Formula  Case  Method  Remark  Shortest Si-Si bond length at the adsorbate/surface interface [Å]  Internal I-Si bond length of the adsorbate [Å]  Internal Si-H bond length of the adsorbate [Å]
SiHI2 on CO-precovered (9.7 nm⁻²) Si-terminated tetragonal MoSi2(112)  1.24 nm² cell  rev-vdW-DF2  the surface itself rearranges; the layer rearranges into a lower form than its reference; an adsorbed state may be short-lived; the layer has a lower arrangement that the search missed; may include a further rebuilding of the surface  2.44  2.46  1.49